* 4H-silicon carbide, complex formed by As at the Si position and Mg at the Si position (AsSi–MgSi), 4H polytype, charge +1, spin 1, on the hexagonal site of Si and the quasi-cubic site of Si, about Cs symmetry, nucleus: Si with 4 C at 1.85 to 1.89 Å, 3.77 Å from the atom with the most spin, mean of 2 alike: DD-PBE0 on HSE06 geometries net spin on the atom (in its Voronoi cell) 0.007 electrons
* monoclinic zirconia in P2$_{1}$/c, complex formed by Si at the Zr position and the O self-interstitial (Si$_{Zr}$–O$_{i}$), charge +1, spin 1/2, about C1 symmetry, nucleus: Si with 6 O at 1.73 to 1.87 Å, part of the defect, 1.85 Å from the atom with the most spin: DD-PBE0 on HSE06 geometries net spin on the atom (in its Voronoi cell) -0.006 electrons
* rutile tin dioxide in P4$_{2}$/mnm, complex formed by Al at the Sn position and Sb at the Sn position (AlSn–SbSn), charge +1, spin 1/2, about C1 symmetry, nucleus: Sn with 6 O at 2.06 to 2.10 Å, 4.85 Å from the atom with the most spin: PBEsol on HSE06 geometries net spin on the atom (in its Voronoi cell) 0.000 electrons
* h-boron nitride, complex formed by Si at the B position and a B vacancy (SiB–VB), at the measured lattice, charge -3, spin 1/2, about C1 symmetry, nucleus: Si with 3 N at 1.69 to 1.80 Å, part of the defect and with the most spin: PBEsol on HSE06 geometries net spin on the atom (in its Voronoi cell) 0.504 electrons
* cubic gallium phosphide, complex formed by Mg at the Ga position and Mg at the Ga position (MgGa–MgGa), charge -1, spin 1/2, about C2v symmetry, nucleus: P with 4 Ga at 2.36 to 2.37 Å, 7.71 Å from the atom with the most spin, mean of 2 alike: HSE (remark: probably depends on the cell's size) net spin on the atom (in its Voronoi cell) 0.024 electrons, net s spin on the atom (in its PAW sphere) 0.001 electrons, net p spin on the atom (in its PAW sphere) 0.016 electrons
* HfO2 in Pca21, Al on Hf's site next to a vacancy of O, charge +2, spin 1/2, on the O site with 4 Hf at a mean 2.18 Å, about C1 symmetry, nucleus: Hf with 7 O at 2.05 to 2.28 Å, 3.7 Å from the atom with the most spin: r²SCAN on HSE06 geometries (remark: the electron may be partly the host's own) net spin on the atom (in its Voronoi cell) -0.001 electrons
* β-gallium oxide in C2/m, complex formed by Ge at the Ga position and Mg at the Ga position (GeGa–MgGa), charge +1, spin 1/2, on the Ga site with 4 O at a mean 1.84 Å and the Ga site with 6 O at a mean 2.00 Å, about C1 symmetry, nucleus: Ga with 4 O at 1.82 to 1.91 Å, 3.25 Å from the atom with the most spin: PBEsol on HSE06 geometries net spin on the atom (in its Voronoi cell) -0.002 electrons
* diamond cubic silicon, complex formed by substitutional Au and substitutional Ge (AuSi–GeSi), charge +1, spin 1, about Cs symmetry, nucleus: Si with 4 Si at 2.34 to 2.36 Å, 3.88 Å from the atom with the most spin, mean of 2 alike: HSE (remark: the ground state is unsure) net spin on the atom (in its Voronoi cell) 0.039 electrons, net s spin on the atom (in its PAW sphere) 0.001 electrons, net p spin on the atom (in its PAW sphere) 0.012 electrons, net d spin on the atom (in its PAW sphere) 0.004 electrons
* rock-salt magnesium oxide, complex formed by Ti at the Mg position and an O vacancy (TiMg–VO), charge 0, spin 1, about C4v symmetry, nucleus: Ti with 5 O at 2.14 to 2.27 Å, part of the defect and with the most spin: r²SCAN on HSE06 geometries net spin on the atom (in its Voronoi cell) 1.632 electrons
* β-Si3N4 in P63/m, C on Si's site next to Hf on Si's site, charge +1, spin 1/2, about C1 symmetry, nucleus: Si with 4 N at 1.73 to 1.74 Å, 1.73 Å from the atom with the most spin: DD-PBE0 on HSE06 geometries net spin on the atom (in its Voronoi cell) 0.009 electrons
* hexagonal La2O3 in P-3m1, Sn on La's site, charge 0, spin 1/2, about C3v symmetry, nucleus: La with 7 O at 2.35 to 2.78 Å, 6.43 Å from the atom with the most spin: r²SCAN on HSE06 geometries (remark: this charge is never the stable one) net spin on the atom (in its Voronoi cell) 0.001 electrons
* ordered Hf$_{0.5}$Zr$_{0.5}$O$_{2}$ in Pc, complex formed by Al at the Hf position and Ti at the Hf position (AlHf–TiHf), polar orthorhombic phase, Hf and Zr in alternate (001) planes, charge -2, spin 1/2, about C1 symmetry, nucleus: O with 2 Zr at 2.09 to 2.22 Å, 1 Al at 2.10 Å and 1 Ti at 2.12 Å, 2.12 Å from the atom with the most spin: r²SCAN on HSE06 geometries net spin on the atom (in its Voronoi cell) 0.017 electrons
* zinc-blende gallium arsenide, complex formed by O at the As position and S at the As position (OAs–SAs), charge +1, spin 1/2, about Cs symmetry, nucleus: As with 4 Ga at 2.45 to 2.47 Å, 10.12 Å from the atom with the most spin: DD-PBE0 on HSE06 geometries (remark: this charge is never the stable one) net spin on the atom (in its Voronoi cell) 0.005 electrons
* zinc-blende Si$_{0.5}$Ge$_{0.5}$ in F$\bar{4}$3m, Au at the Si position (AuSi), an ordered alloy, charge 0, spin 1/2, about Cs symmetry, nucleus: Ge with 3 Si at 2.35 to 2.43 Å and 1 Au at 2.47 Å, 3.9 Å from the atom with the most spin: DD-PBE0 on HSE06 geometries (remark: not the lowest state that a search found; the ground state is unsure; sensitive to the k-mesh) net spin on the atom (in its Voronoi cell) -0.022 electrons
* carbon in Fd$\bar{3}$m, complex formed by substitutional B and substitutional Mg (BC–MgC), charge +1, spin 1, about C3v symmetry, nucleus: C with 4 C at 1.53 to 1.55 Å, 2.34 Å from the atom with the most spin, mean of 3 alike: r²SCAN on HSE06 geometries net spin on the atom (in its Voronoi cell) 0.036 electrons
* rutile (titanium dioxide), Mn at the Ti position (MnTi), charge +1, spin 2, about C1 symmetry, nucleus: Ti with 6 O at 1.91 to 2.07 Å, 2.92 Å from the atom with the most spin, mean of 2 alike: HSE (remark: a lower, rearranged state exists) net spin on the atom (in its Voronoi cell) 0.001 electrons, net s spin on the atom (in its PAW sphere) 0.002 electrons, net p spin on the atom (in its PAW sphere) 0.001 electrons
* bixbyite yttrium oxide, Fe at the Y position (FeY), charge 0, spin 5/2, on the Y site with 6 O at a mean 2.28 Å, about S6 symmetry, nucleus: Y with 6 O at 2.25 to 2.32 Å, 3.44 Å from the atom with the most spin, mean of 6 alike: r²SCAN on HSE06 geometries net spin on the atom (in its Voronoi cell) 0.002 electrons
* zircon-type hafnium silicate, complex formed by La at the Hf position and P at the Si position (LaHf–PSi), charge +1, spin 1/2, about C2v symmetry, nucleus: Si with 4 O at 1.61 to 1.62 Å, 4.18 Å from the atom with the most spin, mean of 2 alike: HSE net spin on the atom (in its Voronoi cell) -0.004 electrons, net s spin on the atom (in its PAW sphere) -0.001 electrons, net p spin on the atom (in its PAW sphere) -0.002 electrons
* theta-alumina in C2/m, Hf at the Al position (HfAl), charge 0, spin 1/2, on the Al site with 6 O at a mean 1.93 Å, about Cs symmetry, nucleus: Al with 4 O at 1.76 to 1.79 Å, 3.0 Å from the atom with the most spin, mean of 2 alike: PBEsol on HSE06 geometries net spin on the atom (in its Voronoi cell) 0.086 electrons
* α-quartz silica, complex formed by Ga at the Si position and Cu in an interstitial position (Ga$_{Si}$–Cu$_{i}$), charge +1, spin 1/2, about C1 symmetry, nucleus: Ga with 4 O at 1.74 to 1.91 Å, part of the defect, 2.8 Å from the atom with the most spin: r²SCAN on HSE06 geometries net spin on the atom (in its Voronoi cell) -0.001 electrons
* zirconium silicate in I4$_{1}$/amd, complex formed by La at the Zr position and H in an interstitial position (La$_{Zr}$–H$_{i}$), charge -1, spin 1/2, about C1 symmetry, nucleus: Si with 4 O at 1.59 to 1.68 Å, 3.94 Å from the atom with the most spin: PBEsol on HSE06 geometries (remark: this charge is never the stable one) net spin on the atom (in its Voronoi cell) 0.001 electrons
* diamond-cubic Ge in Fd-3m, P on Ge's site next to a vacancy of Ge, at the measured lattice, charge 0, spin 1/2, about Cs symmetry, nucleus: Ge with 3 Ge at 2.47 to 2.56 Å, 3.51 Å from the atom with the most spin, mean of 2 alike: HSE (remark: probably depends on the cell's size; sensitive to the k-mesh) net spin on the atom (in its Voronoi cell) 0.042 electrons, net s spin on the atom (in its PAW sphere) 0.009 electrons, net p spin on the atom (in its PAW sphere) 0.013 electrons, net d spin on the atom (in its PAW sphere) 0.002 electrons
* disilicon dinitride oxide in Cmc2$_{1}$, Cr at the Si position (CrSi), charge -1, spin 3/2, about C1 symmetry, nucleus: Si with 1 O at 1.64 Å and 3 N at 1.69 to 1.74 Å, 2.99 Å from the atom with the most spin: HSE net spin on the atom (in its Voronoi cell) 0.009 electrons, net s spin on the atom (in its PAW sphere) 0.003 electrons, net p spin on the atom (in its PAW sphere) 0.004 electrons, net d spin on the atom (in its PAW sphere) 0.001 electrons